Simulation summary

## gas-phase dissociative ionization e⁻ + PbMe → Pb⁺ + CH3 + 2 e⁻
B2GP-PLYP-D3(BJ)//ωB97X-D3(BJ) results
remark: not checked against measurements
thermochemical threshold energy at 0 K: 8.52 eV

## formation of the Si₂H₃⁺/H⁻ ion pair in electron collisions with free Si₂H₄ molecules, parent molecule: disilene
ωB97M-V//ωB97X-D3(BJ) results
remark: not checked against measurements
thermochemical threshold energy at 0 K: 9.84 eV

## the gas-phase dissociative electron attachment e⁻ + CrO2HEt → Cr(O)HEt⁻ + O
ωB97M-V//ωB97X-D3(BJ) results
remark: not checked against measurements; unsure, as CCSD(T) disagrees; the double hybrid and the other functionals disagree
thermochemical threshold energy at 0 K: 2.92 eV

## the gas-phase dissociative ionization e⁻ + AsI3 → AsI2⁺ + I + 2 e⁻
B2GP-PLYP-D3(BJ)//ωB97X-D3(BJ) results
remark: not checked against measurements
thermochemical threshold energy at 0 K: 9.86 eV

## gas-phase dissociative electron attachment e⁻ + PMe3 → PMe2 + CH3⁻
B2GP-PLYP-D3(BJ)//ωB97X-D3(BJ) results
remark: not checked against measurements
thermochemical threshold energy at 0 K: 3.06 eV

## Mg(SiH₃)⁺ + SiH₃ + 2e⁻ channel in electron ionization of gas-phase Mg(SiH₃)₂
B2GP-PLYP-D3(BJ)//ωB97X-D3(BJ) results
remark: not checked against measurements
thermochemical threshold energy at 0 K: 8.86 eV

## formation of the MoCl₄(AsH₃)⁺/Cl⁻ ion pair in electron collisions with free MoCl₅(AsH₃) molecules
PBE0-D3(BJ)//ωB97X-D3(BJ) results
remark: not checked against measurements
thermochemical threshold energy at 0 K: 6.66 eV

## gas-phase dissociative ionization e⁻ + GaMe(O2CH) → GaMe + O2CH⁺ (rearranged) + 2 e⁻
ωB97M-V//ωB97X-D3(BJ) results
remark: not checked against measurements
thermochemical threshold energy at 0 K: 10.59 eV

## gas-phase dissociative ionization e⁻ + MoCl3(OiPr) → MoCl2(OiPr) + Cl⁺ + 2 e⁻
B2GP-PLYP-D3(BJ)//ωB97X-D3(BJ) results
remark: not checked against measurements
thermochemical threshold energy at 0 K: 16.38 eV

## the gas-phase ion-pair formation e⁻ + Cu(NH2)(acac) → Cu(acac)⁺ + NH2⁻ + e⁻, acac: acetylacetonato
ωB97M-V//ωB97X-D3(BJ) results
remark: not checked against measurements
thermochemical threshold energy at 0 K: 9.41 eV

## formation of the SiH₃⁺/H⁻ ion pair in electron collisions with free SiH₄ molecules
CCSD(T)//ωB97X-D3(BJ) results
remark: not checked against measurements
thermochemical threshold energy at 0 K: 11.27 eV

## gas-phase dissociative electron attachment e⁻ + InMe(NCO) → In(NCO) + CH3⁻
PBE0-D3(BJ)//ωB97X-D3(BJ) results
remark: not checked against measurements
thermochemical threshold energy at 0 K: 0.74 eV